DFT results

rev-vdW-DF2 run on Ta(CO)2 adspecies on the Al termination of Al3Ta(110) (remark: this method missed its lab check) finished: ΔE_form (ref. Ta(s), CH4(g), H2O(g), H2(g)) = 3.60 eV
scalar-relativistic ωB97M-V run on Rb–Rh pair (neutral atoms, isolated), zero of energy at infinitely separated atoms, lowest electronic state obtained (remark: not checked against measurements) finished: energy relative to the separated atoms at R = 0.3 Å = 10080.9 eV, energy relative to the separated atoms at R = 0.35 Å = 6804.8 eV, energy relative to the separated atoms at R = 0.4 Å = 4835.9 eV, energy relative to the separated atoms at R = 0.45 Å = 3415.5 eV, energy relative to the separated atoms at R = 0.5 Å = 2443.9 eV, energy relative to the separated atoms at R = 0.6 Å = 1360.1 eV